1. unsupported (111) nanosheet comprising 5 cationic layers of orthorhombic Pca21-Hf0.5Zr0.5O2, spontaneous polarization along c, Hf/Zr/Hf/Zr plane sequence, 1 NH2⁻/45 Å² added to the + face, 1 H⁺/45 Å² to the − face: r2SCAN+rVV10 (remark: not checked against measurements) γ_surf (mean of both faces, relative to the crystal and free NH3 at 0 K) 1.3 J/m2, ΔE vs. bulk m-phase (P21/c) and free NH3 at 0 K 408.5 meV per cation, ΔE_bulk of the parent phase relative to the m-phase (P21/c) 38.7 meV per cation, energy of reaction of the pristine film with NH3, per charge pair formed on its faces (negative if exothermic) -2.022 eV
2. vacuum-separated ZrO2 (001) slab containing 2 cation planes and constructed from the tetragonal structure (space group P42/nmc), indices referred to a 3.6 × 3.6 × 5.2 Å cell, in-plane lattice parameters optimized, as-cut areas used, clean surfaces: HSE06 on r2SCAN+rVV10 geometries (remark: not checked against measurements) γ_surf (mean of both faces) 0.6 J/m2, relative energy ΔE referenced to monoclinic P21/c bulk 573.1 meV per cation, ΔE_bulk of the parent phase relative to the m-phase (P21/c) 95.3 meV per cation, absolute electrostatic potential energy difference between the vacuum regions on either side of the slab 0.00 eV